Calculated properties

Calculations on NiAs-type magnesium selenide (#194) with r2SCAN yield an energy relative to zinc blende of 20.73 meV per atom. Calculations on GeNO$_2$Y (#74) with PBEsol (remark: without LO-TO splitting) yield a highest-frequency Γ mode without LO–TO splitting of 766 1/cm. With r2SCAN, we obtain for KLiMgO$_2$ (#12) an electron band mass of 0.46 m₀. Calculations on B$_4$Ni (#166) with PBEsol yield a lowest zone-centre optic mode frequency (negative when imaginary) of 291.2 1/cm. Calculations on ScAlN2 (I41/amd) (-1.5% biaxial strain in the (110) plane) with r2SCAN yield a lowest zone-centre optic mode frequency (negative when imaginary) of 89.86 1/cm. Calculations on BaGaNi (#194) with MACE-MPA-0 (machine-learned potential) yield a lowest zone-centre optic mode frequency (negative when imaginary) of 53.25 1/cm. Calculations on AuCrS2 (No. 166) (+1% biaxial strain in the (10-10) plane) with PBEsol yield a total magnetic moment per atom of 0.00 μ_B/atom. Calculations on Cd4Hg3S6Se (R3m) (at 1 GPa) with r2SCAN yield a lowest zone-centre optic mode frequency (negative when imaginary) of 13.55 1/cm. Calculations on CsKBe2Br6 (Cm) with PET-OMat-S+D3(BJ) (machine-learned potential) yield a V/N of 30.7 A^3/atom. With r²SCAN+D3(BJ)-ATM, we obtain for Ga4PAsSb2 (P3m1) a V/N of 24.8 A^3/atom. Calculations on AuNb$_2$Pt (#123) with LDA (remark: without LO-TO splitting) yield a highest-frequency Γ mode without LO–TO splitting of 241 1/cm. With r2SCAN, we obtain for CN$_2$NbTa$_2$ (#6) a formation energy of -1.03 eV/atom.